Within r2SCAN, O3Sr2Zn (space group Pnma, orthorhombic) ((100) biaxial strain, ε = +2%) is found to have a lattice parameter a of 7.104 Å, a cell parameter along the b axis of 3.555 Å, a unit-cell edge length c of 14.20 Å, a ρ_calc of 5.347 g/cm³, an average nearest-neighbor distance of 2.168 Å and a d_min(O–first shell) of 1.953 Å.
Cu4S6SiSn (space group Cm, monoclinic) was studied in r2SCAN, where its lattice parameter a equals 6.468 Å, its cell parameter along the b axis equals 11.18 Å, its unit-cell edge length c equals 6.209 Å, its ρ_calc equals 4.389 g/cm³, its average nearest-neighbor distance equals 2.232 Å and its β angle of the conventional unit cell equals 90.43 °.
Cd4SSe2Te (space group Pm, monoclinic) was studied in PBEsol, where its lattice parameter a equals 7.064 Å, its cell parameter along the b axis equals 4.329 Å, its unit-cell edge length c equals 7.490 Å, its ρ_calc equals 5.563 g/cm³, its average nearest-neighbor distance equals 2.598 Å and its β angle of the conventional unit cell equals 90.02 °.
Within HSE06, La6MoO12 (space group R-3, rhombohedral) is found to have a lattice parameter a of 10.26 Å, a unit-cell edge length c of 9.916 Å, a ρ_calc of 6.175 g/cm³ and an average nearest-neighbor distance of 2.180 Å.
Ba2Y2O5 (space group C2/m) (-3% uniaxial strain along [100]) was studied in r2SCAN, where its lattice parameter a equals 11.98 Å, its cell parameter along the b axis equals 4.346 Å, its unit-cell edge length c equals 7.061 Å, its ρ_calc equals 5.727 g/cm³, its average nearest-neighbor distance equals 2.339 Å and its d_min(Ba–first shell) equals 2.622 Å.
Al5AsInSb5 (space group P3m1, trigonal) was studied in HSE06, where its lattice parameter a equals 4.356 Å, its unit-cell edge length c equals 21.31 Å, its ρ_calc equals 4.427 g/cm³, its average nearest-neighbor distance equals 2.633 Å, its d_min(As–first shell) equals 2.459 Å and its d_max from As to its first coordination shell equals 2.661 Å.
GeRh4SiTi2 (space group Cmmm, orthorhombic) was studied in PBEsol, where its lattice parameter a equals 5.546 Å, its cell parameter along the b axis equals 7.091 Å, its unit-cell edge length c equals 5.550 Å, its ρ_calc equals 9.253 g/cm³, its average nearest-neighbor distance equals 2.639 Å and its d_min(Si–first shell) equals 2.635 Å.
Within r2SCAN, AgScSe2 (space group P-3m1, trigonal) is found to have a lattice parameter a of 3.900 Å, a unit-cell edge length c of 6.625 Å, a ρ_calc of 5.915 g/cm³ and an average nearest-neighbor distance of 2.762 Å. As measured, AgScSe2 (orthorhombic, AgErSe2 type, P212121) has a density of 5.33 g/cm³ (X-ray density).